Calculated properties

r²SCAN run on β-Si3N4, phosphorus hopping between interstitial positions, -1 charge state (remark: this method missed its lab check) finished: activation energy for migration along [0 0 1] = 0.71 eV
RPA+ on r2SCAN's orbitals run on orthorhombic Si2N2O, lithium hopping between interstitial positions, +1 charge state (remark: this method missed its lab check) finished: activation energy for migration along [0 0 1] = 0.19 eV
RPA+ on HSE06's orbitals run on Al2O3, F migration by the interstitial mechanism, corundum, charge +1 (remark: At the highest saddle the closed shell isn't the lowest electronic state; The program warned of gap_may_close; this method missed its lab check) finished: ΔE_m for migration in the (0 0 1) plane = 2.37 eV
r²SCAN run on 3C-SiC [#216], boron hopping between interstitial positions, +1 charge state (remark: The lowest form's or the saddle's largest moves, in the smaller cell and then in HSE06, add up to over 0.8 Å, so HSE06's value is less sure) finished: 3D migration energy barrier E_m = 1.03 eV